Computed values

amorphous SiO<sub>2</sub> surface with an OH density of 4.1 nm⁻², reaction phenol → OPh* + H* (by O-H scission, opening one of the surface's Si-O bonds), A = 1.45 nm², P = 10 Pa by transition-state theory on r2SCAN+rVV10 (remark: this method missed its lab check on sticking probabilities; a lower path may exist; one patch of a glass that a learned potential made; the adsorbed and transition states count from slightly different forms of the surface; the product can fall back, so it assumes a further step that takes 1 s; the slab has a lower form; with estimated vibrations) -> log10 of the net rate per site in s⁻¹ at 150 °C, ignoring competing reactions -5.9, log10 of the net rate per site in s⁻¹ at 250 °C, ignoring competing reactions -5.3, log10 of the net rate per site in s⁻¹ at 350 °C, ignoring competing reactions -6.4, log10 of the net rate per site in s⁻¹ at 450 °C, ignoring competing reactions -7.4
amorphous HfO<sub>2</sub> surface with an OH density of 6.7 nm⁻², reaction O-H* + HfCp(NMe2)3 → O-Hf(C5H5)(NMe2)2* + HNMe2 (HfCp(NMe2)3 = (cyclopentadienyl)tris(dimethylamido)hafnium) at a full inhibitor layer of butanethiol (bound by BuSH + OH* → C4H9S* + H2O; 3.3 per nm²), A = 1.19 nm², P = 10 Pa by transition-state theory on optB88-vdW//r2SCAN+rVV10 (remark: not checked against measurements; one patch of a glass that a learned potential made; with estimated vibrations) -> log10 of the net rate per site in s⁻¹ at 150 °C, ignoring competing reactions -8.8, log10 of the net rate per site in s⁻¹ at 250 °C, ignoring competing reactions -7.8, log10 of the net rate per site in s⁻¹ at 350 °C, ignoring competing reactions -7.7
hydroxylated monoclinic ZrO2(-111), with 4.5 bridging OH per nm², reaction Ru(tmm)(CO)3 → Ru(tmm)(CO)2* + CO (Ru(tmm)(CO)3 = tricarbonyl(trimethylenemethane)ruthenium) at a full inhibitor layer of aniline (bound by aniline + OH* → C6H6N* + H2O; 2.3 per nm²), 1.33 nm² cell, gas at 10 Pa by transition-state theory on HSE06-D3(BJ)//r2SCAN+rVV10 (remark: not checked against measurements; other bonds change too; with estimated vibrations) -> log10 of the net rate per site in s⁻¹ at 150 °C, ignoring competing reactions -17.0, log10 of the net rate per site in s⁻¹ at 250 °C, ignoring competing reactions -13.9, log10 of the net rate per site in s⁻¹ at 350 °C, ignoring competing reactions -11.8
clean W(110), reaction [C2H6N]* + AlMe3 → Me* + [C2H6N]AlMe2 (AlMe3 = trimethylaluminium) at a full inhibitor layer of bis(dimethylamino)dimethylsilane (bound by SiMe2(NMe2)2 → SiC4H12N* + C2H6N*; 1.3 per nm²), A = 1.48 nm², P = 10 Pa by transition-state theory on rev-vdW-DF2//r2SCAN+rVV10 (remark: not checked against measurements; from a constrained structure, not a true saddle; with estimated vibrations) -> log10 of the net rate per site in s⁻¹ at 150 °C, ignoring competing reactions 4.2, log10 of the net rate per site in s⁻¹ at 250 °C, ignoring competing reactions 3.7, log10 of the net rate per site in s⁻¹ at 350 °C, ignoring competing reactions 2.9